Simulation summary

According to r²SCAN, a Sr–N defect pair (Sr$_{Zr}$–N$_{O}$) in monoclinic ZrO$_2$ (P2$_1$/c, no. 14) (charge +3, on the O site with 3 Zr at 2.05 to 2.16 Å, atom: Sr with 9 O at 2.20 to 3.12 Å and 1 N at 2.72 Å, part of the defect) has a ground-state q$_{Bader}$(Sr) of 1.60 e.